DFT results

- Pd<sub>7</sub>Pb<sub>8</sub> (P2/m, No. 10): r2SCAN mass per unit volume 11.96 g cm⁻³, average distance from each atom to its closest neighbor 2.813 Å, lattice constant a 5.766 Å, lattice constant b 4.389 Å, unit-cell edge length c 13.42 Å, conventional unit-cell parameter β 100.7 degrees
- Sc3SnO (Pm-3m), neutral Sc vacancy, 35-atom cell: HSEsol N(E) within ~0.4 eV of E<sub>F</sub> 0.718 states/eV per atom
- C14 Mg<sub>2</sub>Lu: PBEsol wavenumber of the lowest-lying optical phonon at the Brillouin zone centre (negative if imaginary) 49.87 cm-1
- Pt<sub>5</sub>Cu<sub>6</sub> (P1, No. 1), neutral interstitial boron (B<sub>i</sub>), simulation box of 33 atoms: r2SCAN N(E) within ~0.4 eV of E<sub>F</sub> 0.541 states/eV per atom
- Sr4Au2N (I4/mmm), (001) surface, 15.7 Å film: r2SCAN work function Φ 2.54 eV
- Mg<sub>6</sub>GaAl (P4/mmm, No. 123): LDA (remark: doubtful) N(E) within ~0.4 eV of E<sub>F</sub> 0.374 states/eV per atom
- Co2Ag2Cu3 (C2/m), (001) surface, 11.8 Å film: r2SCAN (remark: doubtful: it includes the strain energy of another functional's geometry) surface energy per unit area 1.21 J m-2
- MnTi3C2As2 (P3m1), N substituting for C (next to 3 Mn and 3 Ti), 1 in 8: HSE06 N(E) within ~0.4 eV of E<sub>F</sub> 0.285 states/eV per atom, spin polarization near the Fermi level -24.40 %, total magnetic moment per cell 8.745 μB, highest spin magnetic moment among all atomic sites 3.115 μB
- SrSn<sub>2</sub>Te<sub>3</sub> (Immm, No. 71): r2SCAN+SOC (remark: doubtful: it includes the strain energy of another functional's geometry) formation energy from the elements -0.81 eV per atom
- SrMg<sub>2</sub>PtGa, slab model of the (100) surface, t ≈ 9 Å, outermost Ga atoms replaced with Si: HSE06 work function Φ 3.49 eV
- Ca<sub>2</sub>Rh (Fm-3m, No. 225), (111)-oriented surface, 3.9 Å thick film: HSE06 work function Φ 2.71 eV
- CaPt<sub>3</sub>Si (I4mm, No. 107), (100)-oriented surface, 6.0 Å thick film: HSE06 N(E) within ~0.2 eV of E<sub>F</sub> 0.241 states/eV per atom
- chalcopyrite silver selenogallate (I-42d, No. 122), molybdenum dopant on a gallium site (Mo<sub>Ga</sub>), site fraction 1/10: r2SCAN+D3(BJ)-ATM substitutional energy 2.34 eV
- cobalt monoboride (I4<sub>1</sub>/amd, No. 141), (110)-oriented surface, 6.2 Å thick film: HSE06 work function Φ 5.01 eV
- AgZnGaSe3 (Cm), (010) surface, 6.0 Å film: N12-SX calculated minimum vertical band gap 2.508 eV
- anticotunnite dilithium oxide, cadmium dopant on a lithium site (Cd<sub>Li</sub>) (3-fold site), site fraction 1/32: M08-SO (remark: doubtful) calculated maximum bandgap in the neighbourhood of the Fermi energy 3.926 eV; vs expt.: undoped Li2O (Fm-3m): band gap 8.0 eV (single crystal)
- In<sub>2</sub>GaTeSe<sub>2</sub> (Cm, No. 8), freestanding sheet, 2 monolayers: HISS (remark: doubtful) E<sub>vac</sub> − E<sub>CBM</sub> 3.77 eV
- ZrTiAs (I4/mmm, No. 139): PBEsol bulk modulus 149 GPa
- V<sub>7</sub>Pd (I4/mmm, No. 139), platinum dopant on a palladium site (Pt<sub>Pd</sub>), site fraction 1/4: PBEsol N(E) within ~0.4 eV of E<sub>F</sub> 0.998 states/eV per atom
- Rb<sub>2</sub>SrSnTe<sub>4</sub> (I-42m, No. 121): r2SCAN formation energy from the elements -1.12 eV per atom
- Mg<sub>4</sub>SnSeS<sub>2</sub>Te<sub>2</sub> (Pm, No. 6): HSE06 (remark: doubtful: it includes the strain energy of another functional's geometry) mixing enthalpy with respect to R3m Mg<sub>4</sub>SnS<sub>3</sub>Te<sub>2</sub> and R3m Mg<sub>4</sub>SnSe<sub>3</sub>Te<sub>2</sub> 1.067 meV/atom
- MgAl2GeN4 (Pm), O substituting for N (next to 1 Al, 1 Ge and 2 Mg), 1 in 16: r2SCAN lattice constant a 5.069 Å, lattice constant b 3.185 Å, unit-cell edge length c 5.536 Å, mean distance between the dopant and its 4 nearest neighbours 1.955 Å, per-atom volume change ΔV/V<sub>0</sub> 1.030 %
- MgZn<sub>4</sub>O<sub>5</sub> (R3m, No. 160), nitrogen dopant on an oxygen site (N<sub>O</sub>) (site 4 of 5), with 20% nitrogen: PBEsol+D3(BJ) (remark: doubtful) total magnetic moment per cell 0.149 μB, highest spin magnetic moment among all atomic sites 0.089 μB
- Na<sub>4</sub>CdAs<sub>2</sub> (R-3m, No. 166), tin dopant on an arsenic site (Sn<sub>As</sub>), site fraction 1/14: Hartree-Fock total magnetic moment per cell 1 μB, highest spin magnetic moment among all atomic sites 0.346 μB